First-principles data

With an optimally tuned hybrid, we obtain for Mg4TiN4 [Cmcm] a calculated E_g of 3.41 eV.
With HSE06, we obtain for InGa2N3 [Cmc2_1] a calculated E_g of 2.20 eV.
Calculations on B-type Sc2O3 [C2/m] with r2SCAN yield a calculated E_g of 4.05 eV. When Sc2O3 (Ia-3) is measured, the band gap is 6.0 eV (approximate).
With r²SCAN+rVV10, we obtain for ThSiTe [I4/mmm] a calculated E_g of 0.00 eV.
Calculations on La2(CN2)3 [C2/m] with G0W0 with spin-orbit coupling yield a calculated E_g of 4.57 eV.
Calculations on La2ZrO5 [Pnma] with HSE06 yield a calculated E_g of 5.55 eV.
With HSE06, we obtain for CaCd(CO3)2 [R-3] a calculated E_g of 5.53 eV.
With r2SCAN, we obtain for Fe3Ir [P4/mmm] a calculated E_g of 0.00 eV.
With HSE06, we obtain for CdTeI [C2/m] a calculated E_g of 1.82 eV.
Calculations on α-cesium fluorosulfite with an optimally tuned hybrid with spin-orbit coupling yield a calculated E_g of 8.90 eV.
Calculations on lead bismuth niobate (PbBi2Nb2O9) [Cmc2_1] with HSE06 yield a calculated E_g of 3.43 eV. As measured, it has an optical gap of 2.88 eV.
Calculations on Ba3Mo2O9 [R-3c] with r2SCAN yield a calculated E_g of 3.12 eV.